When aqueous-phase scission of the aluminum–oxygen bond in Al(OH)2(H2O)-OAl(OH)2(H2O) (a molecular model for Al2O3) by H3PO4 (3 additional explicit waters, etchant concentration 1 mol/L, via initial coordination of the entering group to the metal) is calculated with PBE0-D3(BJ)/SMD//B3LYP-D4 (remark: this method missed its lab check; the metal has fewer neighbors than in many solids, so may react far more easily than its film; the metal may hold too few waters; ωB97M-V's barriers on metals are below measured ones; forms with a further bridge, which can be much lower, were left out), the log10 of the Eyring rate constant per bond (s⁻¹) at 25 °C and 1 M etchant is 5.1.

When H3O⁺-promoted acid hydrolysis of the B–O bond of the B(OH)2–OSi(OH)3 cluster in water (model of borosilicate glass) (associative pathway, 4 additional explicit waters, etchant concentration 1 mol/L) is calculated with LC-ωPBE-D3(BJ)/SMD//B3LYP-D4 (remark: this method missed its lab check; the change with temperature is unreliable; probably too high, as the hydronium must stay beside the bond), the log10 of the Eyring rate constant per bond (s⁻¹) at 80 °C and 1 M etchant is 1.4 and the log10 of the Eyring rate constant per bond (s⁻¹) at 160 °C and 1 M etchant is 1.5.

When the aqueous cleavage of the B-N bond of B(NH2)(OH)-NHB(NH2)2 (a cluster model of boron nitride) by water (3 further explicit waters, in pure water, associative path) is calculated with DLPNO-CCSD(T)/CBS//B3LYP-D4 plus ωB97M-V/SMD solvation (remark: this method missed its lab check; the change with temperature is unreliable), the common logarithm of the transition-state theory (TST) rate per bond per second in pure water at 80 °C is -2.7 and the common logarithm of the transition-state theory (TST) rate per bond per second in pure water at 160 °C is -1.6.

We ran r2SCAN-D4/SMD//B3LYP-D4 on the aqueous cleavage of the Si-Br bond of Si(SiH3)3-Br (a cluster model of silicon after a halogen's etch) by F⁻ (4 further explicit waters, etchant at 1 mol/L, associative path) (remark: this method missed its lab check; the change with temperature is unreliable; rough, as its top isn't a saddle) and found that its log10 of the Eyring rate constant per bond (s⁻¹) at 80 °C and 1 M etchant is 7.7.

We ran LC-ωPBE-D3(BJ)/SMD//B3LYP-D4 on the aqueous cleavage of the Si-Sb bond of SiF3-SbH2 (a cluster model of antimony-doped silicon) by OH⁻ (3 further explicit waters, etchant at 1 mol/L, associative path) (remark: this method missed its lab check; the change with temperature is unreliable) and found that its log10 of the Eyring rate constant per bond (s⁻¹) at 80 °C and 1 M etchant is 6.2.

When F⁻-containing aqueous H2O2 oxidation of Si(OH)F2-CH2SiH3 at its Si-C bond (cluster model of SiC or SiCO) (microsolvated by 3 additional waters, 1 M etchant with its components preassociated, oxidation via a stepwise route) is calculated with LC-ωPBE-D3(BJ)/SMD//B3LYP-D4 (remark: this method missed its lab check; the change with temperature is unreliable), the log₁₀(k_TST/s⁻¹) per bond (80 °C, [preassociated etchant] = 1 M) is -10.5.

We ran LC-ωPBE-D3(BJ)/SMD//B3LYP-D4 on the aqueous oxidation of the Ge-H bond of GeH2(GeH3)-H (a germanium cluster model) by H2O2 with HCl (concerted oxidation pathway, 3 extra explicit waters, 1 mol L⁻¹ pre-associated etchant) (remark: this method missed its lab check; the change with temperature is unreliable; B3LYP-D4 and ωB97M-V disagree, so the saddle may be misplaced; ωB97M-V's barriers for Ge and SiGe are far above those from measured etch rates) and found that its log₁₀(k_TST/s⁻¹) per bond (80 °C, [preassociated etchant] = 1 M) is -10.5.

We ran ωB97M-V/C-PCM//B3LYP-D4 on OH⁻-induced rupture of the Ge–Ge bond in the model germanium cluster Ge(GeH3)3-GeH3 in water with N(CH3)4⁺ present (direct mechanism with no adduct intermediate, 3 additional explicit waters, preformed etchant complex at 1 mol/L) (remark: this method missed its lab check; the change with temperature is unreliable; ωB97M-V's barriers for Ge and SiGe are far above those from measured etch rates) and found that its log₁₀(k_TST/s⁻¹) per bond (80 °C, [preassociated etchant] = 1 M) is -4.5.

When the cleavage of the Si–O bond by aqueous HF2⁻ in the Si(OH)2F-OSiH3 cluster model of SiO2 (associative pathway, 4 additional explicit waters, etchant concentration 1 mol/L) is calculated with r2SCAN-D4/SMD//B3LYP-D4 (remark: this method missed its lab check; the change with temperature is unreliable), the log10 of the Eyring rate constant per bond (s⁻¹) at 80 °C and 1 M etchant is 7.9.

We ran r2SCAN-D4/SMD//B3LYP-D4 on aqueous-phase scission of the gallium–phosphorus bond in Ga(OH)2(H2O)-PH2 (a molecular model for GaP) by H3PO4 (6 additional explicit waters, etchant concentration 1 mol/L, via initial coordination of the entering group to the metal) (remark: this method missed its lab check; the change with temperature is unreliable; the metal has fewer neighbors than in many solids, so may react far more easily than its film; the metal may hold too few waters; ωB97M-V's barriers on metals are below measured ones) and found that its log10 of the Eyring rate constant per bond (s⁻¹) at 80 °C and 1 M etchant is 4.9 and its log10 of the Eyring rate constant per bond (s⁻¹) at 160 °C and 1 M etchant is 6.3.

When the reaction in which aqueous H2O2 retains its O–O bond while splitting the Ta–N bond of a TaO(OH)2-NHTaO(OH)2 cluster mimicking an oxidized tantalum nitride surface (3 additional explicit waters, etchant concentration 1 mol/L, via initial coordination of the entering group to the metal) is calculated with r2SCAN-D4/SMD//B3LYP-D4 (remark: this method missed its lab check; the change with temperature is unreliable; the metal has fewer neighbors than in many solids, so may react far more easily than its film; the metal may hold too few waters; ωB97M-V's barriers on metals are below measured ones; forms with a further bridge, which can be much lower, were left out), the log10 of the Eyring rate constant per bond (s⁻¹) at 80 °C and 1 M etchant is 7.0.

When the wet-chemical oxidation of silicon by an aqueous HF/H2O2 mixture as modeled at the Si-Si bond of the SiHF2-SiH3 cluster (microsolvated by 3 additional waters, 1 M etchant with its components preassociated, oxidation via a stepwise route) is calculated with PBE0-D3(BJ)/SMD//B3LYP-D4 (remark: this method missed its lab check; the change with temperature is unreliable), the log₁₀(k_TST/s⁻¹) per bond (80 °C, [preassociated etchant] = 1 M) is 4.3.

When the Si-O bond-breaking step in wet etching of low-k OSG (modeled by the Si(CH3)(OH)2-OSi(OH)3 cluster) by H3PO4 plus H3O⁺ in water (associative reaction path, 1 M etchant as a preformed complex, 3 added explicit waters) is calculated with r2SCAN-D4/SMD//B3LYP-D4 (remark: this method missed its lab check; the change with temperature is unreliable), the log₁₀(k_TST/s⁻¹) per bond (80 °C, [preassociated etchant] = 1 M) is -0.8 and the log₁₀(k_TST/s⁻¹) per bond (160 °C, [preassociated etchant] = 1 M) is -0.3.

When the reaction of H3O⁺(aq) with the HfO2 model cluster Hf(OH)F2-OHf(OH)3 that hydrolyzes the Hf–O bond (microsolvated by 3 additional H2O, c(etchant) = 1 mol/L, bond hydrolysis) is calculated with ωB97M-V/C-PCM//B3LYP-D4 (remark: this method missed its lab check; the change with temperature is unreliable; the metal has fewer neighbors than in many solids, so may react far more easily than its film; the metal may hold too few waters; ωB97M-V's barriers on metals are below measured ones; forms with a further bridge, which can be much lower, were left out), the log10 of the Eyring rate constant per bond (s⁻¹) at 80 °C and 1 M etchant is 1.9 and the log10 of the Eyring rate constant per bond (s⁻¹) at 160 °C and 1 M etchant is 3.8.

We ran PBE0-D3(BJ)/SMD//B3LYP-D4 on H3PO4-promoted Si–O bond cleavage by water in the zirconium silicate cluster Si(OH)3-OZr(OH)3 in aqueous solution (associative pathway, 3 additional explicit waters, etchant concentration 1 mol/L) (remark: this method missed its lab check; the change with temperature is unreliable; the metal has fewer neighbors than in many solids, so may react far more easily than its film; the metal may hold too few waters; forms with a further bridge, which can be much lower, were left out) and found that its log10 of the Eyring rate constant per bond (s⁻¹) at 80 °C and 1 M etchant is 0.6 and its log10 of the Eyring rate constant per bond (s⁻¹) at 160 °C and 1 M etchant is 2.8.

We ran LC-ωPBE-D3(BJ)/SMD//B3LYP-D4 on OH⁻-induced rupture of the Ge–Ge bond in the model germanium cluster GeH(GeH3)2-GeH3 in water with N(CH3)4⁺ present (direct mechanism with no adduct intermediate, 3 additional explicit waters, preformed etchant complex at 1 mol/L) (remark: this method missed its lab check; the change with temperature is unreliable; ωB97M-V's barriers for Ge and SiGe are far above those from measured etch rates) and found that its log₁₀(k_TST/s⁻¹) per bond (80 °C, [preassociated etchant] = 1 M) is -5.0.

When the aqueous oxidation of the Ge-Ge bond of GeH2-Ge on an edge of a ten-atom cage cut from germanium and capped with H, as on a (100) face (a cluster model of germanium) by H2O2 (3 further explicit waters, etchant at 1 mol/L, one-step oxidation) is calculated with r2SCAN-D4/SMD//B3LYP-D4 (remark: this method missed its lab check; the change with temperature is unreliable; B3LYP-D4 and ωB97M-V disagree, so the saddle may be misplaced; ωB97M-V's barriers for Ge and SiGe are far above those from measured etch rates), the log10 of the Eyring rate constant per bond (s⁻¹) at 80 °C and 1 M etchant is -4.1.

When the Si–O bond-breaking reaction in aqueous H2F3⁻ etching of strained SiO2, modeled at Si(OH)2-O in the ring cluster Si(OH)2O(SiH2O) (associative pathway, 3 additional explicit waters, etchant concentration 1 mol/L) is calculated with r2SCAN-D4/SMD//B3LYP-D4 (remark: this method missed its lab check; the change with temperature is unreliable), the log10 of the Eyring rate constant per bond (s⁻¹) at 80 °C and 1 M etchant is 9.2.

When the cleavage of the Hf–O bond by aqueous OH⁻ in the Hf(OH)F2-OHf(OH)3 cluster model of HfO2 (microsolvated by 3 additional H2O, c(etchant) = 1 mol/L, bond hydrolysis) is calculated with ωB97M-V/C-PCM//B3LYP-D4 (remark: this method missed its lab check; the change with temperature is unreliable; the metal has fewer neighbors than in many solids, so may react far more easily than its film; the metal may hold too few waters; ωB97M-V's barriers on metals are below measured ones; forms with a further bridge, which can be much lower, were left out), the log10 of the Eyring rate constant per bond (s⁻¹) at 80 °C and 1 M etchant is 1.6.

We ran PBE0-D3(BJ)/SMD//B3LYP-D4 on the aqueous cleavage of the Si-N bond of Si(NHSiH3)F2-NHSiH3 (a cluster model of silicon nitride) by HO2⁻ (keeping its O-O bond) (3 further explicit waters, etchant at 1 mol/L, associative path) (remark: this method missed its lab check; the change with temperature is unreliable; ωB97M-V's Si-N barriers are far below those from measured etch rates) and found that its log10 of the Eyring rate constant per bond (s⁻¹) at 80 °C and 1 M etchant is 6.1.

We ran LC-ωPBE-D3(BJ)/SMD//B3LYP-D4 on the aqueous oxidation of the Ge-Ge bond of Ge(OGeH3)2(GeH3)-GeH3 (a cluster model of germanium under its native oxide) by HO2⁻ (3 more waters included explicitly, 1 mol dm⁻³ etchant, oxidation proceeds stepwise) (remark: this method missed its lab check; the change with temperature is unreliable; ωB97M-V's barriers for Ge and SiGe are far above those from measured etch rates) and found that its log10 of the Eyring rate constant per bond (s⁻¹) at 80 °C and 1 M etchant is -3.6.

When the aqueous oxidation of the Ge-H bond of GeH(SiH3)2-H (a cluster model of SiGe) by H2O2 with NH3 (3 further explicit waters, etchant at 1 mol/L, its parts already together, one-step oxidation) is calculated with LC-ωPBE-D3(BJ)/SMD//B3LYP-D4 (remark: this method missed its lab check; the change with temperature is unreliable; B3LYP-D4 and ωB97M-V disagree, so the saddle may be misplaced; ωB97M-V's barriers for Ge and SiGe are far above those from measured etch rates), the log₁₀(k_TST/s⁻¹) per bond (80 °C, [preassociated etchant] = 1 M) is -14.2.

When the aqueous cleavage of the Si-O bond of Si(OH)3-OC2H5 (a cluster model of deposited SiO2) by OH⁻ (3 further explicit waters, etchant at 1 mol/L, associative path) is calculated with DLPNO-CCSD(T)/CBS//B3LYP-D4 plus ωB97M-V/SMD solvation (remark: this method missed its lab check; the change with temperature is unreliable), the log10 of the Eyring rate constant per bond (s⁻¹) at 80 °C and 1 M etchant is 4.7.

We ran r2SCAN-D4/SMD//B3LYP-D4 on the aqueous cleavage of the Si-Si bond of Si(OH)3-SiH2CH3 (a cluster model of carbon-doped silicon) by HF (3 further explicit waters, etchant at 1 mol/L, associative path) (remark: this method missed its lab check; the change with temperature is unreliable) and found that its log10 of the Eyring rate constant per bond (s⁻¹) at 80 °C and 1 M etchant is -3.0.

We ran LC-ωPBE-D3(BJ)/SMD//B3LYP-D4 on the reaction of H3O⁺(aq) with the SiGe model cluster Si(GeH3)2(OH)-GeH3 that hydrolyzes the Si–Ge bond (direct reaction in 1 M etchant without forming an adduct, 3 extra explicit solvent waters) (remark: this method missed its lab check; the change with temperature is unreliable; probably too high, as the hydronium must stay beside the bond; ωB97M-V's barriers for Ge and SiGe are far above those from measured etch rates) and found that its log10 of the Eyring rate constant per bond (s⁻¹) at 80 °C and 1 M etchant is -12.0 and its log10 of the Eyring rate constant per bond (s⁻¹) at 160 °C and 1 M etchant is -9.5.

We ran DLPNO-CCSD(T)/CBS//B3LYP-D4 plus ωB97M-V/SMD solvation on HF-induced Si–H bond breaking in the silicon model cluster Si(SiH3)3–H in water (associative pathway, 4 additional explicit waters, etchant concentration 1 mol/L) (remark: this method missed its lab check; the change with temperature is unreliable) and found that its log10 of the Eyring rate constant per bond (s⁻¹) at 80 °C and 1 M etchant is -4.4.

When the aqueous oxidation of the Si-Si bond of SiF3-SiH2BH3⁻ (a cluster model of boron-doped silicon) by HO2⁻ (3 more waters included explicitly, 1 mol dm⁻³ etchant, oxidation proceeds stepwise) is calculated with r2SCAN-D4/SMD//B3LYP-D4 (remark: this method missed its lab check; the change with temperature is unreliable; continuum solvation is poor at so high a charge), the log10 of the Eyring rate constant per bond (s⁻¹) at 80 °C and 1 M etchant is 7.8.

When F⁻-mediated splitting of WO2(OH)-OWO2OH (WO3 model cluster) at its W–O bond under aqueous conditions (3 additional explicit waters, etchant concentration 1 mol/L, via initial coordination of the entering group to the metal) is calculated with PBE0-D3(BJ)/SMD//B3LYP-D4 (remark: this method missed its lab check; the change with temperature is unreliable; rough, as its top isn't a saddle; the metal has fewer neighbors than in many solids, so may react far more easily than its film; the metal may hold too few waters; ωB97M-V's barriers on metals are below measured ones; forms with a further bridge, which can be much lower, were left out), the log10 of the Eyring rate constant per bond (s⁻¹) at 80 °C and 1 M etchant is 6.1.

We ran ωB97M-V/C-PCM//B3LYP-D4 on the reaction of H3O⁺(aq) with the SiGe model cluster Ge(SiH3)3-SiH3 that hydrolyzes the Ge–Si bond (dissociative mechanism, 3 additional explicit waters, etchant concentration 1 mol/L) (remark: this method missed its lab check; the change with temperature is unreliable; ωB97M-V's barriers for Ge and SiGe are far above those from measured etch rates) and found that its log10 of the Eyring rate constant per bond (s⁻¹) at 80 °C and 1 M etchant is -19.3 and its log10 of the Eyring rate constant per bond (s⁻¹) at 160 °C and 1 M etchant is -14.9.

When the aqueous cleavage of the Si-O bond of SiF3-OAl(OH)2(H2O) (a cluster model of a silicate of Al) by HF with H3O⁺ (3 further explicit waters, etchant at 1 mol/L, its parts already together, associative path) is calculated with PBE0-D3(BJ)/SMD//B3LYP-D4 (remark: this method missed its lab check; the change with temperature is unreliable; the metal has fewer neighbors than in many solids, so may react far more easily than its film; the metal may hold too few waters; forms with a further bridge, which can be much lower, were left out), the log₁₀(k_TST/s⁻¹) per bond (80 °C, [preassociated etchant] = 1 M) is 6.0.